Simulation summary

| compound | system | functional | remark | ΔE_seg for the lowest-energy segregation site, bulk WSi2 substitutional reference (negative = attractive) [eV] |
|---|---|---|---|---|
| Al replacing W at the (112)[1-10] STGB in C11b WSi2 | one solute per 0.82 nm² of boundary area | DFT-r2SCAN | not checked against measurements | -1.60 |
| Sb substituting for Si at the coincidence interface of tetragonal WSi2(110) with Ti-terminated TiN(111) | one solute atom per 0.71 nm², matched at 4:9 surface cells, rotated by 0.2°, TiN strained by 1.2% and 0.4% | RPBE | not checked against measurements; an idealized interface, with no sites tried inside the TiN | -0.76 |